According to MACE-MPA-0 (machine-learned potential), YbPd2Si2 (I4/mmm) (remark: without LO-TO splitting) has a maximum zone-center phonon frequency (no LO-TO splitting) of 365 cm⁻¹.
According to GGA-PBEsol, tetragonal Sc4NiIr3 (I4/mmm) (remark: without LO-TO splitting) has a maximum zone-center phonon frequency (no LO-TO splitting) of 334 cm⁻¹.
According to r²SCAN, tetragonal ordered Mg0.4Cd0.6Se (I-4m2) (biaxially strained by +1% in the (001) plane, cell otherwise fixed) (remark: without LO-TO splitting) has a maximum zone-center phonon frequency (no LO-TO splitting) of 308 cm⁻¹.
According to r²SCAN, tetragonal Nb4N5 (I4/m) (+1.5% uniaxial deformation along [100], cell otherwise fixed) (remark: without LO-TO splitting) has a maximum zone-center phonon frequency (no LO-TO splitting) of 648 cm⁻¹.
According to AM05, Cd3STe2 (Imm2) (-1% biaxial strain in the (001) plane) (remark: without LO-TO splitting) has a maximum zone-center phonon frequency (no LO-TO splitting) of 278 cm⁻¹.
At the r2SCAN+D3(BJ) level, rhombohedral MgBi2Te4 (R-3m) (shear strain of +3.6% between the [0001] and [1-100] directions) (remark: without LO-TO splitting) shows a maximum zone-center phonon frequency (no LO-TO splitting) of 224 cm⁻¹.
At the GGA-PBEsol level, rhombohedral Mg3Cd4S5Se2 (R3m) (remark: without LO-TO splitting) shows a maximum zone-center phonon frequency (no LO-TO splitting) of 375 cm⁻¹.
According to SevenNet-l3i5 (machine-learned potential), tetragonal Li8Al (I4/mmm) (fixed Ag8Al cell) (remark: without LO-TO splitting) has a maximum zone-center phonon frequency (no LO-TO splitting) of 353 cm⁻¹.
According to PET-OMAD-S (machine-learned potential), BaGa3In (I4mm) (remark: without LO-TO splitting) has a maximum zone-center phonon frequency (no LO-TO splitting) of 172 cm⁻¹.
According to DFT-LDA, tetragonal Sr2AgO4 (I4/mmm) (remark: without LO-TO splitting) has a maximum zone-center phonon frequency (no LO-TO splitting) of 712 cm⁻¹.
At the GGA-PBEsol level, Mg2Zn3Se4Te (Imm2) (at 2 GPa) (remark: without LO-TO splitting) shows a maximum zone-center phonon frequency (no LO-TO splitting) of 341 cm⁻¹.
According to HSE03, cubic ScAgCd2 (Fm-3m) (remark: without LO-TO splitting) has a maximum zone-center phonon frequency (no LO-TO splitting) of 206 cm⁻¹.
At the r²SCAN level, orthorhombic Cs2PbBrI3 (Immm) (remark: without LO-TO splitting) shows a maximum zone-center phonon frequency (no LO-TO splitting) of 95 cm⁻¹.
At the HSE level, hexagonal Sr3Si5 (P-62m) (remark: without LO-TO splitting) shows a maximum zone-center phonon frequency (no LO-TO splitting) of 456 cm⁻¹.
At the MACE-MPA-0 (machine-learned potential) level, InGa4AlSb6 (P3m1) (-1.5% uniaxial strain along [11-20]) (remark: without LO-TO splitting) shows a maximum zone-center phonon frequency (no LO-TO splitting) of 283 cm⁻¹.
According to GGA-PBEsol, trigonal TiSi3C4 (P3m1) (remark: without LO-TO splitting) has a maximum zone-center phonon frequency (no LO-TO splitting) of 854 cm⁻¹.